Computed values

Within PBEsol+DMFT, Pt$_{6}$CrMn [P4/mmm] is found to have a largest paramagnetic-state d-shell local moment at long times of 3.849 Bohr magnetons and a max. d-shell μ$_{inst}$ of 3.964 Bohr magnetons.
Within PBEsol+DMFT, PdZr$_{2}$H$_{2}$ [I4/mmm] is found to have a largest paramagnetic-state d-shell local moment at long times of 0.021 Bohr magnetons, a max. d-shell μ$_{inst}$ of 0.807 Bohr magnetons and a quasiparticle mass enhancement of 1.006.
A Se$_\text{Ni}$ center in NiBa$_{3}$O$_{4}$ [R-3c] (on 1 of 4 sublattice sites) was studied in PBEsol+DMFT, where its largest paramagnetic-state d-shell local moment at long times equals 1.892 Bohr magnetons and its max. d-shell μ$_{inst}$ equals 1.934 Bohr magnetons.
Within PBEsol+DMFT, a Mn$_\text{Ta}$ center (site 1 of 2) in TaTiC$_{2}$ [R-3m] (25% Mn doping) is found to have a largest paramagnetic-state d-shell local moment at long times of 1.734 Bohr magnetons and a max. d-shell μ$_{inst}$ of 2.409 Bohr magnetons.